First-principles data

wurtzite GaN (P63mc), As on N's site next to a vacancy of N, net spin 0 μB at charge +3 and 1 μB at charge +2, in a metastable form at charge +2 / HISS (remark: one charge is never the lowest (negative U); such values missed their lab check) / vertical emission energy if radiative (electron capture at charge +3) 2.09 eV / vertical photoionization energy (electron release from charge +2) 3.96 eV / vertical emission energy if radiative (hole capture at charge +2) 0.09 eV / vertical photoionization energy (hole release from charge +3) 1.97 eV
α-Al2O3 (R-3c, No. 167), N_O, overall spin moment 1 μB when the defect charge is 0, 0 μB when it is -1 / HISS (remark: such values missed their lab check) / vertical emission energy if radiative (electron capture at charge 0) 4.21 eV / vertical photoionization energy (electron release from charge -1) 7.43 eV / vertical emission energy if radiative (hole capture at charge -1) 2.02 eV / vertical photoionization energy (hole release from charge 0) 5.24 eV
monoclinic HfO2 (P21/c), W on Hf's site next to a vacancy of Hf, net spin 0 μB at charge -2 and 1 μB at charge -3 / DD-r2SCAN (remark: the host also self-traps holes; such values missed their lab check) / vertical emission energy if radiative (hole capture at charge -3) 3.26 eV / vertical photoionization energy (hole release from charge -2) 5.28 eV
A-La2O3, Cr_La, overall spin moment 3 μB when the defect charge is 0, 4 μB when it is -1 / r2SCAN (remark: the host also self-traps holes; such energies were too low in their lab check) / vertical emission energy if radiative (hole capture at charge -1) 0.92 eV / vertical photoionization energy (hole release from charge 0) 4.09 eV
rutile TiO2 (P42/mnm), Au on Ti's site, net spin 0 μB at charge -1 and 1 μB at charge -2 / HISS (remark: depends on the cell's size; a lower state was found; such values missed their lab check) / vertical emission energy if radiative (electron capture at charge -1) 0.13 eV / vertical photoionization energy (electron release from charge -2) 2.62 eV
bixbyite O3Y2, N_O, μ_tot(q = +4) = 1 μB, μ_tot(q = +3) = 2 μB, q = +3 in a metastable atomic configuration / HSE06 (remark: it has rearranged away from the named sites; one charge is never the lowest (negative U); a lower electronic state was found; such energies were too low in their lab check) / vertical emission energy if radiative (electron capture at charge +4) 1.70 eV / vertical photoionization energy (electron release from charge +3) 3.83 eV
ordered Hf0.5Zr0.5O2 (Pc, No. 7), Rh_Hf, overall spin moment 0 μB when the defect charge is -1, 1 μB when it is -2 / HSE06 (remark: the host also self-traps holes; such energies were too low in their lab check) / vertical emission energy if radiative (hole capture at charge -2) 2.18 eV / vertical photoionization energy (hole release from charge -1) 5.09 eV
diamond cubic Si, C_i-N_i, overall spin moment 1 μB when the defect charge is 0, 0 μB when it is -1 / HSE06 (remark: such energies were too low in their lab check) / vertical emission energy if radiative (electron capture at charge 0) 0.19 eV / vertical photoionization energy (electron release from charge -1) 0.37 eV / vertical emission energy if radiative (hole capture at charge -1) 0.77 eV / vertical photoionization energy (hole release from charge 0) 0.95 eV
zircon-type HfO4Si, Fe_Hf, overall spin moment 5 μB when the defect charge is -1, 4 μB when it is -2 / r2SCAN (remark: such energies were too low in their lab check) / vertical emission energy if radiative (electron capture at charge -1) 1.57 eV / vertical photoionization energy (electron release from charge -2) 3.19 eV / vertical emission energy if radiative (hole capture at charge -2) 2.80 eV / vertical photoionization energy (hole release from charge -1) 4.42 eV
4H-CSi, N_C-V_C, C(h) and C(k) sites, total magnetization 1 μ_B (q = +2) and 0 μ_B (q = +1) / HISS (remark: a lower electronic state was found; the pair isn't bound at some charges; such values missed their lab check) / vertical emission energy if radiative (electron capture at charge +2) 1.09 eV / vertical photoionization energy (electron release from charge +1) 2.88 eV / vertical emission energy if radiative (hole capture at charge +1) 0.80 eV / vertical photoionization energy (hole release from charge +2) 2.59 eV
beta-N4Si3 (P63/m, No. 176), C_Si-C_Si, μ_tot(q = +1) = 1 μB, μ_tot(q = 0) = 0 μB, q = 0 in a metastable atomic configuration / r2SCAN (remark: the pair isn't bound at some charges; such energies were too low in their lab check) / vertical emission energy if radiative (electron capture at charge +1) 3.21 eV / vertical photoionization energy (hole release from charge +1) 1.78 eV
MgO (Fm-3m), Zr on Mg's site, net spin 0 μB at charge +2 and 1 μB at charge +1 / HISS (remark: such values missed their lab check) / vertical emission energy if radiative (electron capture at charge +2) 0.95 eV / vertical photoionization energy (electron release from charge +1) 3.66 eV / vertical emission energy if radiative (hole capture at charge +1) 4.15 eV / vertical photoionization energy (hole release from charge +2) 6.86 eV
monoclinic O2Zr (P21/c, No. 14), N_O, O site type: 3 × Zr at mean 2.09 Å, spin polarization 0 μB at q = +5 and 1 μB at q = +4 / HISS (remark: it has rearranged away from the named sites; an unsure charge correction; such values missed their lab check) / vertical emission energy if radiative (electron capture at charge +5) 3.39 eV
α-quartz SiO2 (P3221), C on O's site next to a vacancy of O, net spin 2 μB at charge 0 and 1 μB at charge -1 / DD-r2SCAN (remark: the spin is unsure; such values missed their lab check) / vertical emission energy if radiative (electron capture at charge 0) 3.06 eV / vertical photoionization energy (electron release from charge -1) 5.54 eV / vertical emission energy if radiative (hole capture at charge -1) 5.04 eV / vertical photoionization energy (hole release from charge 0) 7.52 eV